amorphous InGaZnO_x (In/Ga/Zn molar ratio 5/1/6), O atom (bonded to 3 In and 1 Zn at 2.15 to 2.34 Å), defect-free, quenched sample 1
functional: r2SCAN
remark: such values missed their lab check; a learned potential made the glass
¹⁷O NMR quadrupolar coupling parameter C_Q: -2.10 MHz
asymmetry parameter η of the electric field gradient tensor: 0.68

InF$_{3}$ in its bulk form (R-3c), etch reaction InF3(s) + 3 HBr(g) → InBr3(g) + 3 HF(g)
functional: rev-vdW-DF2//r2SCAN+rVV10
remark: only r2SCAN+rVV10 has a lab check's verdict
overall reaction energy per atom removed: 0.54 eV

freestanding (112)-oriented tetragonal ZrO$_{2}$ (P42/nmc) thin film with a thickness of 8 cation layers, indexed on a 3.6 × 3.6 × 5.2 Å cell, at +1.5% biaxial strain, bare
functional: r2SCAN+rVV10
remark: not checked against measurements; it may have no barrier to the lower form; only metastable
in-plane polar displacement of cations relative to anions at the film centre (magnitude): 0.055 Å
out-of-plane polar displacement of cations relative to anions at the film centre (magnitude): 0.000 Å

B19 MoRh
functional: RPBE + Boltzmann transport
remark: the same calculation in r2SCAN missed its lab check; the phonons aren't converged; the lattice has imaginary phonons at 295 K in one or more functionals
phonon-limited electrical resistivity along a at 373 K: 18.6 micro-ohm cm
ρ$_{ph}$ along the b axis at 373 K: 15.3 micro-ohm cm
electron-phonon resistivity at 373 K along [001]: 17.6 micro-ohm cm
direction-averaged phonon-limited resistivity at 373 K: 17.1 micro-ohm cm

c-indium oxide, (O$_\text{i}$–Ti$_\text{In}$) defect complex, charge 0, spin 1/2, on the In site with 6 O at a mean 2.19 Å, about C1 symmetry, nucleus: In with 6 O at 2.12 to 2.20 Å, 3.76 Å from the atom with the most spin
functional: DD-PBE0 on HSE06 geometries
remark: this charge is never the stable one; the isotropic part lacks core polarization
Fermi contact hyperfine parameter a of ¹¹⁵In: -45.9 MHz
¹¹⁵In dipolar hyperfine coupling T (A∥ = A$_{iso}$ + 2T): 2.02 MHz

breakup of surface-bound SiH$_{2}$ into surface-bound SiH and H fragments on (021)-oriented, Si-terminated C49 TiSi$_{2}$ (crystal axes chosen so that a < c < b)
functional: r2SCAN+rVV10//rev-vdW-DF2
remark: the same calculation in rev-vdW-DF2 missed its lab check
E$_{a}$ from the adsorbed reactant: 0.33 eV

amorphous Al$_{2}$O$_{3}$ surface bearing 7.2 OH groups per nm², 1-hexyne adsorbed, 1.11 nm² cell
functional: rev-vdW-DF2//r2SCAN+rVV10
remark: not checked against measurements; includes a surface proton's move; one patch of a glass that a learned potential made; the slab has a lower form
adsorption energy for molecular (undissociated) adsorption, negative if favourable: -0.75 eV

InGaZnO$_{4}$ with an amorphous structure, reaction In-O + H2O → In-OH + H-O of one molecule with one In-O bond, at one 2.12 Å bond picked for a low transition state, with the attacked In bonded to 6 O, and the leaving O to 1 Zn and 2 In at angles of 116° and 138° to the bond, at the transition state
functional: r2SCAN+rVV10
remark: a learned potential made the glass; other bonds change too; the attacked bond doesn't fully break
Bader charge on the attacked In atom: 1.96 e
QTAIM charge of the leaving O atom: -1.28 e
Bader charge on the O atom of the molecule: -1.32 e
AIM charge on the hydrogen atom being transferred: 0.63 e

rutile (titanium dioxide), Cr$_\text{i}$
functional: r2SCAN with HSE06 band edges
remark: a lower state may be missing; such peaks were too low in GaN
emission peak energy for radiative electron capture in charge state +4: 1.41 eV

h-BN-like GaN with 16.7% B substitution on the cation sublattice, layers constrained to be planar, clamped to the wurtzite phase's (0001) plane at +1% biaxial strain, one quasi-random Ga40B8N48 cell
functional: PBEsol
remark: not checked against measurements
relative energy with respect to the wurtzite film: 388.9 meV per formula unit

substrate-free 1L-InSe with one adsorbed Pd atom
functional: rev-vdW-DF2
remark: not checked against measurements
binding energy of the free neutral atom to the sheet (positive if bound): 2.85 eV

amorphous In-Ga-Zn oxide (In:Ga:Zn = 1:3:2), H atom (of a hydroxyl; nearest O at 0.971 and 2.54 Å; its O has Ga at 1.99 Å (which has 5 O), Ga at 2.02 Å (4 O), In at 2.43 Å (5 O)) at an O vacancy holding two H (charge +2; as one H on metal and a hydroxyl; the missing O was bonded to 2 In, 1 Ga and 1 Zn; nearest metals Ga at 1.7 Å, In at 2.2 Å, Zn at 2.6 Å, In at 2.7 Å and Ga at 3.7 Å)
functional: r2SCAN
remark: such values missed their lab check, which had only other elements; a learned potential made the glass
²H C_Q: 0.285 MHz
asymmetry parameter η of the electric field gradient tensor: 0.02

aluminum–phosphorus neutral-atom pair in isolation, lowest electronic state found, head-on collision, by centre-of-mass energy
functional: scalar-relativistic ωB97M-V
remark: not checked against measurements
internuclear separation at closest approach for E = 1 eV: 1.680 Å
internuclear separation at closest approach for E = 3 eV: 1.581 Å
internuclear separation at closest approach for E = 10 eV: 1.394 Å
internuclear separation at closest approach for E = 30 eV: 1.141 Å
internuclear separation at closest approach for E = 100 eV: 0.833 Å
internuclear separation at closest approach for E = 300 eV: 0.605 Å

Si(100)-(2×1):H surface (one H per dimer atom) after substitution of Cl for H at 0.8 sites/nm², recoil ejection of Cl from the surface, kick along the outward normal to the Cl atom, which has 1 Cl-Si bond to the surface and is outermost, 1.18 nm² cell at 0 K
functional: r2SCAN
Cl–Si bond length to the surface before the recoil: 2.08 Å
q(Cl) of the kicked atom (Bader partitioning, before recoil): -0.76 e

first transition state in the aqueous oxidation of the In-As bond of InCl2(H2O)-AsH2 (a cluster model of InAs) by H2O2, 3 further explicit waters, etchant at 1 mol/L, multistep oxidation; at this point: As-O forms, O-O breaks and 3 H transfers
functional: B3LYP-D4/C-PCM
In–As distance to the leaving group: 2.592 Å
imag. freq. (abs. value): 542 cm⁻¹

clean ruthenium (0001) surface, ordered monolayer of the phosphonic acid C4H11O3P (R-PO(OH)2 → RPO3* + H2, R = butyl), 3.17 molecules per nm², 1 per cell
functional: r2SCAN+rVV10 on rev-vdW-DF2 geometries
remark: this kind of calculation missed its lab check; such changes were mostly too negative
Φ$_{coated}$ − Φ$_{uncoated}$: -0.81 eV

Al,Si-codoped m-Hf$_{0.5}$Zr$_{0.5}$O$_{2}$ (P21/c), 12.5% Al and 6.25% Si per cation site, compensating V_O on 3.12% of O sites, stress-free, one quasi-random Hf13Zr13Al4Si2O62 cell
functional: r2SCAN
remark: not checked against measurements
pseudocubic lattice parameter, shortest axis: 5.086 Å
intermediate edge length of the pseudocubic cell: 5.122 Å
longest pseudocubic lattice constant: 5.337 Å

single hydrogen atom at an oxygen vacancy site in amorphous In-Ga-Zn oxide, cation ratio In:Ga:Zn = 4:1:1, charge +1, with H bonded to In at 1.86 Å, In at 1.90 Å, and 2.69 Å from the nearest O
functional: r2SCAN
remark: a learned potential made the glass; this method's wavenumbers just missed their lab check
highest H vibrational frequency in the harmonic approximation: 1572 cm⁻¹
net charge on H by Bader partitioning: -0.43 e

gas-phase reaction Co(MeCp)(C2H4)2 + H2 → CoH(C2H4)2 + MeCpH
functional: CCSD(T)//PBE0-D3(BJ)
remark: not checked against measurements; a ground state's spin is unsure; a large T1 diagnostic
ΔrH(298 K): 232.9 kJ/mol

the aqueous cleavage of the Si-O bond of Si(OH)3-OAl(OH)2(H2O) (a cluster model of a silicate of Al) by acid hydrolysis with H3O⁺, 3 further explicit waters, etchant at 1 mol/L, associative path
functional: ωB97M-V/SMD//B3LYP-D4
remark: this method missed its lab check; the change with temperature is unreliable; the metal has fewer neighbors than in many solids, so may react far more easily than its film; the metal may hold too few waters; forms with a further bridge, which can be much lower, were left out
maximum Gibbs energy rise from the reactants or any minimum to a later transition state at 80 °C: 78.4 kJ/mol
decadic logarithm of the Eyring–Polanyi rate per bond in s⁻¹ at 80 °C with etchant at 1 mol dm⁻³: 1.3
maximum Gibbs energy rise from the reactants or any minimum to a later transition state at 160 °C: 95.0 kJ/mol
decadic logarithm of the Eyring–Polanyi rate per bond in s⁻¹ at 160 °C with etchant at 1 mol dm⁻³: 1.5

the gas-phase reaction Mo(NtBu)2(NMe2)2 → Mo(NtBu)2H(NMe2) + MeN=CH2
functional: transition-state theory on ωB97M(2)//PBE0-D3(BJ)
remark: not checked against measurements
log10[k∞(200 °C)/s⁻¹]: -7.6
log10[k∞(300 °C)/s⁻¹]: -4.0
log10[k∞(400 °C)/s⁻¹]: -1.5

α-quartz silica (P3$_{2}$21, #154), B$_\text{i}$, in the lowest form on its migration path
functional: r2SCAN
remark: a rival form or path lies close; not checked against measurements
relaxation volume ΔV$_{rel}$ of the +3 charge state, Fermi energy at the valence band edge: -7.2 Å3
relaxation volume at charge +3, Fermi level at the bottom of the conduction band: 37.5 Å3

rhombohedral ordered PbZr$_{0.5}$Ti$_{0.5}$O$_{3}$ (R3m, #160), Cu$_\text{i}$, in the growth that favours it most, with chemical potentials relative to the elements of 0 eV for Cu
functional: r2SCAN with HSE06 band edges
remark: a lower state may be missing; not checked against measurements
formation energy E$_{f}$ of the defect with charge +3 for a Fermi level at the top of the valence band: -2.98 eV
formation energy E$_{f}$ of the defect with charge +2 for a Fermi level at the top of the valence band: -2.12 eV
formation energy E$_{f}$ of the defect with charge +1 for a Fermi level at the top of the valence band: -0.25 eV
formation energy E$_{f}$ of the defect with charge -1 for a Fermi level at the top of the valence band: 6.90 eV
midgap formation energy: 1.69 eV

4H-SiC (P63mc), vacancy of C, on the quasi-cubic site of C, net spin 0 μB at charge 0 and 1 μB at charge -1
functional: r2SCAN
remark: a lower electronic state was found; one charge is never the lowest (negative U); such values missed their lab check
Franck–Condon relaxation energy in charge state 0 after a vertical transition from charge state -1: 0.72 eV
electron–phonon coupling strength (Huang–Rhys factor) in charge state 0, from the geometry of charge state -1: 20
effective phonon frequency ħΩ for charge state 0 in the 0/-1 configuration coordinate diagram: 33 meV
Franck–Condon relaxation energy in charge state -1 after a vertical transition from charge state 0: 0.52 eV
electron–phonon coupling strength (Huang–Rhys factor) in charge state -1, from the geometry of charge state 0: 17
effective phonon frequency ħΩ for charge state -1 in the 0/-1 configuration coordinate diagram: 27 meV

the reaction CH2CCCHCHC* + O* → CHCCCHCHC* + OH* on Rh(211)
functional: harmonic transition-state theory on optB88-vdW//rev-vdW-DF2
remark: the same calculation in rev-vdW-DF2 missed its lab check on barriers
log10 of the forward rate coefficient in s⁻¹ per surface site at 200 °C, for unit coverages of the reactants: 1.6
log10 of the forward rate coefficient in s⁻¹ per surface site at 300 °C, for unit coverages of the reactants: 3.7
log10 of the forward rate coefficient in s⁻¹ per surface site at 400 °C, for unit coverages of the reactants: 5.1
300 °C reverse rate constant per site at unit coverages, log10(k/s⁻¹): 1.2

β-Si$_{3}$N$_{4}$(0001) with 6.0 × 10¹⁴ NH$_{2}$/cm² and 6.0 × 10¹⁴ NH/cm², etch step (*N)2(*NH)Si(SH) + HF(g) + H2O(g) → (*N)2(*NH)SiF + H2O(g) + H2S(g) (HF replacing SH, with H2O as the proton's relay), 1.50 nm² cell
functional: HSE06-D3(BJ)//r2SCAN+rVV10 with a CCSD(T) cluster correction
remark: not checked against measurements; a lower adsorbed state, with the proton already passed, may exist
pre-reaction coadsorption energy of the two molecules (negative values indicate binding): -0.94 eV

monoclinic HfO$_{2}$, space group P21/c, doped with magnesium (3.12% of cation sites) and containing 1.56% compensating oxygen vacancies, clamped to the polar phase's (001) plane at -2% biaxial strain, in its own lowest orientation, one quasi-random Hf31MgO63 cell
functional: r2SCAN+rVV10
remark: not checked against measurements
ΔE vs. polar Pca21 film: -34.1 meV per formula unit

solid Sn(C8H15N2)2 (C8H15N2 has SMILES CC(C)(C)N=C1CCC[N-]1), molecular crystal, space group P21/c, 4 formula units per primitive cell
functional: PBE0-D4//rev-vdW-DF2
remark: the same calculation in rev-vdW-DF2 missed its lab check on differences between like compounds
ΔE$_{sub}$ (static, no vibrations): 109.9 kJ/mol
enthalpy of sublimation at 298 K, estimated as the static sublimation energy minus 2RT: 104.9 kJ/mol
D4 London dispersion contribution to the sublimation energy (no vibrations): 130.8 kJ/mol

gas-phase reaction Ge(hmds)2 + NH3 → Ge(NH2)(hmds) + SiMe3(NHSiMe3), hmds: bis(trimethylsilyl)amido
functional: r2SCAN-D4//PBE0-D3(BJ)
remark: not checked against measurements
ΔrH(298 K): -14.0 kJ/mol

reaction Al(EtCp)(CH3)2* → Al(EtCp)(CH3)* + CH3* on Al/Ir-terminated IrAl(110)
functional: harmonic transition-state theory on RPBE//rev-vdW-DF2
log10 of the rate constant of the forward reaction in s⁻¹ at 200 °C: 10.0
log10 of the rate constant of the forward reaction in s⁻¹ at 300 °C: 10.5
log10 of the rate constant of the forward reaction in s⁻¹ at 400 °C: 10.9
300 °C reverse rate constant per site at unit coverages, log10(k/s⁻¹): 4.8
log₁₀ of the surface reaction probability per collision from the gas phase at 300 °C: -2.6

pristine W(110), reaction MoF6 → MoF5* + F* at a full inhibitor layer of 3-hexyne (bound by hexyne → C6H9* + ½ H2; 3.4 per nm²), 1.48 nm² cell, gas at 10 Pa
functional: transition-state theory on rev-vdW-DF2//r2SCAN+rVV10
remark: not checked against measurements; each molecule is taken to wait as the bound ion; from a constrained structure, not a true saddle; its electronic state is in doubt; the adsorbed precursor is ionized, so this holds only at about one per cell; with estimated vibrations
Arrhenius activation energy E$_{a}$ with the adsorbed state as initial state, T = 400 °C: 0.73 eV
log10 of the rate constant from the adsorbed state in s⁻¹ at 400 °C: 6.5
log10 of forward reaction events per site per second at 400 °C, disregarding the reverse reaction: 2.4

reaction HF* → F* + H* on Mo/Si-terminated tetragonal MoSi2(110)
functional: harmonic transition-state theory on optB88-vdW//rev-vdW-DF2
remark: the same calculation in rev-vdW-DF2 missed its lab check on barriers
log10 of the rate constant of the forward reaction in s⁻¹ at 200 °C: 9.6
log10 of the rate constant of the forward reaction in s⁻¹ at 300 °C: 10.0
log10 of the rate constant of the forward reaction in s⁻¹ at 400 °C: 10.4
300 °C reverse rate constant per site at unit coverages, log10(k/s⁻¹): 0.8
log₁₀ of the surface reaction probability per collision from the gas phase at 300 °C: -1.4